First-principles data

compound, symmetry, functional, result
defect chalcopyrite ZnGa₂Se₄, No. 82, r²SCAN, in-plane (ab) electron effective mass 0.17 m_e; electron effective mass along [001] 0.21 m_e
Hf₃Sn₂S₈, No. 12, r²SCAN, electron effective mass along b 0.35 m_e; me* at 5° from a 0.51 m_e; effective electron mass at 5° to the ab-plane normal 2.6 m_e
Na2PbUBr8, P2/m, r2SCAN+U, electron effective mass along [101] 4.6 m_e
NbO(PO₄), No. 85, r²SCAN, in-plane (ab) electron effective mass 2.0 m_e; electron effective mass along [001] 7.8 m_e
C₉H₉NO₂, No. 2, r2SCAN+rVV10, electron effective mass at 15° from [011] 1.4 m_e; electron effective mass at 26° from [101] 3.4 m_e; electron effective mass at 9° from [11−1] 5.8 m_e
Tl₂POF₅, No. 107, r2SCAN+rVV10, in-plane (ab) electron effective mass 0.45 m_e; electron effective mass along [001] 1.6 m_e
FrSr(BH4)3, P21212, r²SCAN, electron effective mass along [001] 0.47 m_e; electron effective mass along a 0.89 m_e; electron effective mass along b 1.4 m_e
BaSiAs2, C2/c, r2SCAN+rVV10, effective electron mass at 3° to the ab-plane normal 0.84 m_e; conduction-band effective mass normal to that direction 0.31 m_e